Calculated properties

Task: estimate the hybrid DFT (HSE06) result for the In$_{\mathrm{P}}$ defect in cubic InP (space group F-43m) (charge +2, spin 1, about C3v symmetry, nucleus: In with 4 In at 2.85 to 3.34 Å, part of the defect and with the most spin) (remark: the ground state is unsure; the isotropic part lacks core polarization).
Answer: principal ¹¹⁵In hyperfine value (smallest in size) -200 MHz, principal ¹¹⁵In hyperfine value (middle in size) -200 MHz and principal ¹¹⁵In hyperfine value (largest in size) -451 MHz